First-principles data

Q: What does HSE06 give for NiCoPd2Te6 (R3)?
A: The computed band gap is 0.00 eV.

Q: What does HSE06 give for CoTi₅N₆ (C2/m, No. 12)?
A: The computed band gap is 0.00 eV.

Q: What does HSE06 give for Li₂Ti₂(PO₄)₃ (Pbcn, No. 60)?
A: The computed band gap is 0.29 eV.

Q: What does HSE06 give for C6H15NO8 (P21)?
A: The computed band gap is 6.36 eV.

Q: What does r²SCAN give for V₄W₄Mo₃ (I4/mmm, No. 139)?
A: The computed band gap is 0.00 eV.

Task: estimate the HSE06 result for Rb3CaMg2Br9 (P-3m1).
Answer: computed band gap 4.82 eV

Q: What does HSE06 give for K₂VSe₂S (P1̄, No. 2)?
A: The computed band gap is 2.00 eV.

Q: What does HSE06 give for LaCuGe (P63/mmc)?
A: The computed band gap is 0.00 eV.